Computed values

When NaGaCr2O8 in C2/m is calculated with PBEsol, the formation energy from the elements is -1.9 eV per atom.
When Pd5AuIn4 in P4/mmm is calculated with r2SCAN, the formation energy from the elements is -0.5 eV per atom.
When monoclinic AgAuSiSSe₂ in P2₁, No. 4 is calculated with HSE06, the formation energy from the elements is -0.4 eV per atom.
When orthorhombic Cs₂Na₂NiPdSe₄ in Pmm2, No. 25 is calculated with BLYP (remark: doubtful: it includes the strain energy of another functional's geometry), the formation energy from the elements is -0.8 eV per atom.
We ran BEEF-vdW on trigonal TaMo₄Ni in P3m1, No. 156 (remark: doubtful: it includes the strain energy of another functional's geometry) and found that its formation energy from the elements is 0.4 eV per atom.
We ran SOGGA on tetragonal AuLi₂S₂ in I4/mmm, No. 139 (remark: doubtful: it includes the strain energy of another functional's geometry) and found that its formation energy from the elements is -0.7 eV per atom.
We ran r2SCAN on monoclinic Rh₆PdCu in C2/m, No. 12 (ordered C2/m structure with 83% unlike-atom pairs) and found that its formation energy from the elements is 0.1 eV per atom.
When orthorhombic Ba₃Pb₂Ge₂ in Immm, No. 71 is calculated with SCAN+rVV10 (remark: doubtful: it includes the strain energy of another functional's geometry), the formation energy from the elements is -0.6 eV per atom.
When tetragonal Cu₄Ga in I4/m, No. 87 is calculated with PBEsol, the formation energy from the elements is -0.1 eV per atom.
When cubic Ba₂IrPtS₆ in Fm3̄m, No. 225 is calculated with LAK, the formation energy from the elements is -0.8 eV per atom.
We ran mBEEF on cubic CoNi in Pm3̄m, No. 221 and found that its formation energy from the elements is 0.0 eV per atom.
We ran PBEsol on Ti2ZnGa in P4/mmm and found that its formation energy from the elements is -0.4 eV per atom.
We ran PET-MAD-S 1.6 (machine-learned potential) on rhombohedral Ag₈In₃Sn in R3m, No. 160 and found that its formation energy from the elements is 0.1 eV per atom.
We ran r2SCAN on trigonal Mn₂FePdNi₂ in P3m1, No. 156 and found that its formation energy from the elements is -0.1 eV per atom.
When orthorhombic Ni₂AgIr₄ in Imm2, No. 44 is calculated with PET-OMat-S (machine-learned potential), the formation energy from the elements is 0.1 eV per atom.
We ran vdW-DF3-opt2 on cubic Ca₂Au₆In in Fm3̄m, No. 225 (remark: doubtful: it includes the strain energy of another functional's geometry) and found that its formation energy from the elements is -0.5 eV per atom.
When SrO3 in P-421m is calculated with LDA (remark: doubtful: it includes the strain energy of another functional's geometry), the formation energy from the elements is -1.7 eV per atom.
We ran PBEsol on Hf2ZrSiO8 in Pm and found that its formation energy from the elements is -3.2 eV per atom.
When Sr2Zn3Al in P-6m2 is calculated with PBEsol, the formation energy from the elements is -0.2 eV per atom.
When CaLi4As2 in R-3m is calculated with RPA@r2SCAN (remark: doubtful: it includes the strain energy of another functional's geometry), the formation energy from the elements is -1.0 eV per atom.
We ran PET-OMAD-S (machine-learned potential) on rhombohedral Ga₅N₂As₂Sb in R3m, No. 160 and found that its formation energy from the elements is 0.0 eV per atom.
We ran PBEsol+D3(BJ) on orthorhombic CsSnI₂Br in Pmmm, No. 47 and found that its formation energy from the elements is -1.3 eV per atom.
We ran MS1 on monoclinic Ba₂Sr₂SnGeS₈ in Pm, No. 6 (remark: doubtful: it includes the strain energy of another functional's geometry) and found that its formation energy from the elements is -1.6 eV per atom.
When trigonal CuAu₅Ga₂Bi₂ in P3m1, No. 156 is calculated with PBEsol, the formation energy from the elements is 0.0 eV per atom.
We ran MS-B86bl on tetragonal Rh₈Cu in I4/mmm, No. 139 (remark: doubtful: it includes the strain energy of another functional's geometry) and found that its formation energy from the elements is 0.1 eV per atom.
We ran MACE-MPA-0 (machine-learned potential) on TiV3Co4Ge4 in Pm and found that its formation energy from the elements is -0.4 eV per atom.
When tetragonal ScVIr₆ in P4/mmm, No. 123 is calculated with r2SCAN, the formation energy from the elements is -0.6 eV per atom.
When NbW3C4 in Fmm2 is calculated with r2SCAN, the formation energy from the elements is -0.2 eV per atom.
We ran MACE-MPA-0+D3(BJ) (machine-learned potential) on trigonal TeAs₂ in P3̄m1, No. 164 and found that its formation energy from the elements is 0.0 eV per atom.
When rhombohedral Ir₃Co₄ in R3m, No. 160 is calculated with HSE06 (remark: doubtful: it includes the strain energy of another functional's geometry), the formation energy from the elements is 0.0 eV per atom.
We ran MACE-MPA-0 (machine-learned potential) on FePd6Ir in P4/mmm and found that its formation energy from the elements is 0.0 eV per atom.
We ran PBEsol on rhombohedral In₂Ga₅ in R3̄m, No. 166 and found that its formation energy from the elements is 0.1 eV per atom.